Crystal  Space group  Case  Theory  Remark  Result
hexagonal CuAl$_{4}$  P-6m2  -  DFT (PBEsol)  -  density of electronic states g(E) within roughly 0.2 eV on either side of the Fermi level 0.417 states/eV per atom
orthorhombic Cu$_{2}$In  Cmcm  +0.5% biaxial strain parallel to (001)  DFT (LDA)  -  density of electronic states g(E) within roughly 0.2 eV on either side of the Fermi level 0.262 states/eV per atom; total energy per atom referenced to zero strain 0.239 meV atom⁻¹; average in-plane normal stress (+ tensile, − compressive) 0.599 GPa
monoclinic Hg$_{3}$ZnSe$_{3}$Te  Pm  -  DFT (r2SCAN)  -  density ρ 7.335 g/cm^3; mean nearest-neighbour (NN) spacing 2.589 Å; cell parameter a 7.129 Å; unit cell dimension b 4.358 Å; unit-cell parameter c 7.517 Å; β (conventional cell) 90.34 deg
BaZrSb2O8  P-3m1  -  HISS+SOC  -  theoretical energy band gap 5.38 eV
tetragonal TaPt$_{2}$  I4/mmm  -  PET-OMAD-S (machine-learned potential)  without LO-TO splitting  highest Γ-point phonon frequency 177 1/cm
tetragonal Li$_{3}$NbO$_{4}$ (lithium orthoniobate)  I4/mmm  +0.75% biaxial strain parallel to (110)  DFT (PBEsol)  -  total energy per atom referenced to zero strain 0.713 meV atom⁻¹; average in-plane normal stress (+ tensile, − compressive) 1.702 GPa
Y3GeTe2  P-3m1  -  PET-OMAD-S (machine-learned potential)  without LO-TO splitting  highest Γ-point phonon frequency 192 1/cm
orthorhombic Ta$_{2}$NbVN$_{4}$  Pmm2  -  PET-OMat-S (machine-learned potential)  -  lowest zone-center optical phonon frequency (negative if imaginary) 179.2 1/cm
tetragonal HfAu$_{4}$  I4/m  ε_[001] = +0.5%, uniaxial  DFT (r2SCAN)  -  cell parameter a 6.639 Å; unit-cell parameter c 4.044 Å; density ρ 18.00 g/cm^3; mean nearest-neighbour (NN) spacing 2.859 Å; minimum first-shell coordination distance d$_{min}$ of Hf 2.900 Å; largest Hf–ligand distance in the first coordination shell 2.951 Å
trigonal Zn$_{6}$S$_{5}$Te  P3m1  -  LC-ωPBE  -  theoretical smallest direct gap 5.919 eV
tetragonal MgGa$_{2}$SiO$_{6}$  I4/m  -  hybrid DFT (HSE06)  doubtful: it includes the strain energy of another functional's geometry  ΔH$_{f}$ -1.91 eV/atom
tetragonal ScPd$_{6}$Sb  P4/mmm  -  PET-OMAD-S (machine-learned potential)  -  isotropic shear modulus μ (Hill approximation) 66.47 GPa; E$_{VRH}$ 175.2 GPa; elastic stiffness coefficient c$_{11}$ 273.0 GPa; elastic stiffness coefficient c$_{12}$ 90.41 GPa; elastic stiffness coefficient c$_{13}$ 120.8 GPa; elastic stiffness coefficient c$_{33}$ 233.4 GPa
rhombohedral ordered InP$_{0.5}$Sb$_{0.5}$  R3m  -  DFT (PBEsol)  -  theoretical energy band gap 0.00 eV
tetragonal KRbNa$_{2}$Se$_{2}$  P4mm  -  DFT (r2SCAN)  -  electron effective mass m* 0.27 mₑ
monoclinic ordered Sr$_{0.2}$Ca$_{0.8}$O  C2/m  +1.6% biaxial strain parallel to (001)  hybrid DFT (HSE06)  -  theoretical smallest direct gap 5.477 eV
orthorhombic HgCdZn$_{2}$Se$_{4}$  Pmm2  -  DFT (r2SCAN)  -  lowest zone-center optical phonon frequency (negative if imaginary) 20.38 1/cm; mean κ$_{lat}$ (T = 300 K) 1.464 W/(m K); isotopically pure lattice thermal conductivity κ$_{pure}$ at 300 K, averaged over x, y and z 1.489 W/(m K)
tetragonal NaLiSrSiO$_{4}$  I-4  -3% biaxial strain parallel to (001), zero out-of-plane strain  DFT (r2SCAN)  -  theoretical energy band gap 5.84 eV
trigonal Zr$_{3}$Nb$_{2}$TiN$_{6}$  P3m1  -  DFT (PBEsol)  -  lowest zone-center optical phonon frequency (negative if imaginary) 73.24 1/cm
hexagonal RbCd$_{5}$  P6/mmm  -  DFT (PBEsol)  -  resistivity ρ at 300 K 27.7 micro-ohm cm
cubic Li$_{3}$SO$_{4}$F  P-43m  -  hybrid DFT (HSE06)  -  ΔH$_{f}$ -2.11 eV/atom
orthorhombic ZrPtAg$_{2}$  Cmcm  -  rSCAN  doubtful: it includes the strain energy of another functional's geometry  ΔH$_{f}$ -0.41 eV/atom
orthorhombic ScGaAl$_{2}$N$_{4}$  Pmm2  +2% biaxial strain parallel to (001)  DFT (PBEsol)  -  lowest zone-center optical phonon frequency (negative if imaginary) 160.2 1/cm; direction-averaged optical dielectric constant 5.708; orientationally averaged refractive index in the long-wavelength limit 2.389
hexagonal VRuNi  P-6m2  -  DFT (PBEsol)  -  bulk modulus K 261 GPa
rhombohedral Pb$_{4}$SSe$_{2}$Te  R3m  -  PET-OMAD-S (machine-learned potential)  -  ΔH$_{f}$ -0.49 eV/atom